DFT results

SrLaNiRuO6 in Pc, (100) surface; r²SCAN (remark: may be polar); surface energy: 1.38 J/m2
Ca8La8Mn7Fe8HfO48 in P1; r²SCAN+U; magnetic moment: 0.76 μB/atom